[r²SCAN+rVV10] TaWSe2Te2 in P3m1, neutral Te vacancy (site 3 of 4), 36-atom cell, from the pure elements: defect formation energy = 2.79 eV
[HSE06] MgLa₂Al in P4/mmm, neutral La-on-Al antisite defect, vs. pure elements, 32 atoms/cell (remark: doubtful: it includes the strain energy of another functional's geometry): defect formation energy = 1.25 eV
[PBEsol] Sc3NiGa3Si2 in P31m, neutral Ga-on-Si antisite, 27-atom cell, from the pure elements: defect formation energy = 0.11 eV
[HSE06] Hf₂PdAg₃ in P4mm, neutral missing Ag atom (next to 4 Ag, 5 Hf and 1 Pd), vs. pure elements, 24 atoms/cell (remark: doubtful: it includes the strain energy of another functional's geometry): defect formation energy = 1.45 eV
[rev-vdW-DF2] Ba₂GeNAs in P2₁/m, neutral missing As atom, vs. pure elements, 40 atoms/cell: defect formation energy = 2.03 eV
[rVV10] In₇GaSe₇S in Pm, neutral missing In atom (site 6 of 7), vs. pure elements, 32 atoms/cell: defect formation energy = 2.24 eV
[HSE06] Zr₂TaMoC₄ in P1, neutral H interstitial, vs. pure elements, 32 atoms/cell (remark: doubtful: it includes the strain energy of another functional's geometry): defect formation energy = 0.73 eV
[PBEsol+D3(BJ)] CsAgBr₂Cl in I4/mmm, neutral missing Ag atom (next to 4 Br and 2 Cl), vs. pure elements, 30 atoms/cell (remark: doubtful: it includes the strain energy of another functional's geometry): defect formation energy = 1.30 eV